First-principles data

Calculations on the recoil ejection of IrO from the surface of Ir(111), with a quarter layer of O in fcc hollows (2×2) (kick along the outward normal to the group IrO as a whole with ligands that it shared with its neighbours, which has 9 Ir-Ir and 2 O-Ir bonds to the surface and whose Ir lies 1.22 Å below the highest atom, 1.02 nm² cell at 0 K) with r2SCAN meta-GGA (remark: this method missed its lab check on differences between elements' cohesive energies) yield an unrelaxed binding energy of IrO (cost of removal as a neutral unit, all atoms fixed) of 10.00 eV.